DFT results

ωB97M-V/SMD//B3LYP-D4 run on cleavage by aqueous H3PO4 of the Sn–N bond in a Sn(OH)3-NHSn(OH)3 cluster modeling the oxidized surface of tin nitride, 3 additional explicit H₂O, etchant at 1 mol L⁻¹, path starting with binding of the new group at the metal center (remark: this method missed its lab check; no saddle was found, so a constrained structure stands in for it; includes the metal's uptake of water; the metal may hold too few waters; forms with a further bridge, which can be much lower, were left out) finished: electronic energy change from the isolated reactants to transition state 2 (Sn-N bond dissociation) = -149.3 kJ/mol
ωB97M-V/SMD//B3LYP-D4 run on the aqueous cleavage of the Zr-N bond of Zr(OH)3-NHZr(OH)3 (a cluster model of the oxidised surface of a nitride of Zr) by HF, 3 further explicit waters, etchant at 1 mol/L, a path on which the metal first binds the new group (remark: this method missed its lab check; no saddle was found, so a constrained structure stands in for it; includes the metal's uptake of water; the metal may hold too few waters; forms with a further bridge, which can be much lower, were left out) finished: electronic energy change from the isolated reactants to transition state 2 (Zr-N bond dissociation) = -190.8 kJ/mol
ωB97M-V/SMD//B3LYP-D4 run on the aqueous cleavage of the Si-Si bond of Si(SiH3)F2-SiH3 (a cluster model of silicon) by HF2⁻ with NH4⁺, 3 further explicit waters, etchant at 1 mol/L, its parts already together, associative path (remark: this method missed its lab check; no saddle was found, so a constrained structure stands in for it) finished: TS2 electronic energy referenced to the free reactants (Si-Si bond-breaking step) = 19.4 kJ/mol, electronic energy of the third transition state relative to the separated reactants (Si-F forms and H transfer) = 11.4 kJ/mol
ωB97M-V/SMD//B3LYP-D4 run on aqueous cleavage of the Si-H bond of Si(SiH3)(PH2)(OH)-H (a cluster model of silicon with phosphorus) by F⁻, 3 additional explicit water molecules, 1 M etchant, associative mechanism (remark: this method missed its lab check; no saddle was found, so a constrained structure stands in for it) finished: electronic energy change from the isolated reactants to transition state 2 (Si-H bond dissociation) = 24.5 kJ/mol